Simulation summary

Task: estimate the HISS result for a (010)-oriented slab of MgCdHgS₃ (about 8 Å thick ({100} on the underlying tetragonal axes), with Se for the outermost S).
Answer: calculated Eg 2.5 eV

Task: estimate the HSEsol result for the (010) face of Sc₆Zn₅Sn in Cmmm, No. 65 (14.2 Å film).
Answer: calculated Eg 0.0 eV

Task: estimate the TM result for the (100) surface of WPtAu in P4/nmm (4.2 Å film).
Answer: calculated Eg 0.0 eV

Q: What does HSE12 give for the (110) face of Zr₅TiZn₄ in P4/mmm, No. 123 (6.9 Å film)?
A: The calculated Eg is 0.0 eV.

Q: What does DFT-PBEsol give for the (100) face of Cs₂SnCl₃Br in I4mm, No. 107 (5.5 Å film)?
A: The calculated Eg is 2.8 eV.

Q: What does TPSS give for CoRhAs₂P₂ in Pc, No. 7?
A: The calculated Eg is 0.5 eV.

Task: estimate the HISS+SOC result for the (010) surface of MgSbSe2I in C2/m (8.1 Å film).
Answer: calculated Eg 2.5 eV

Task: estimate the DFT-HSE06 result for ZrTiSi₂O₈ in I4̄m2, No. 119.
Answer: calculated Eg 4.3 eV

Task: estimate the HISS result for a (101̄0)-oriented slab of Mo₂GaC (about 8 Å thick).
Answer: calculated Eg 0.0 eV

Task: estimate the DFT-HSE06 result for the (101̄0) face of Hf₃IrAu₂Al₃ in P6̄2m, No. 189 (17.3 Å film).
Answer: calculated Eg 0.0 eV

Task: estimate the DFT-PBEsol result for a (100)-oriented slab of Rb₂NiH₄ (about 9 Å thick (on the ordered crystal's own axes), with F for the outermost H).
Answer: calculated Eg 1.4 eV

Task: estimate the mBEEF result for a (100)-oriented slab of Y₈Ag₂Ga (about 8 Å thick (on the ordered crystal's own axes), with Cu for the outermost Ag).
Answer: calculated Eg 0.0 eV

Task: estimate the r2SCAN+rVV10 result for Pd₂NiSb₆ in P3̄1m, No. 162.
Answer: calculated Eg 0.0 eV

Q: What does DFT-HSE06 give for CrRu₃ in Imm2, No. 44?
A: The calculated Eg is 0.0 eV.

Q: What does DFT-r2SCAN give for Ni₆In₂SnSb in P6̄m2, No. 187?
A: The calculated Eg is 0.0 eV.

Task: estimate the revTPSS result for BeHg₄Te₅ in Cm, No. 8.
Answer: calculated Eg 0.0 eV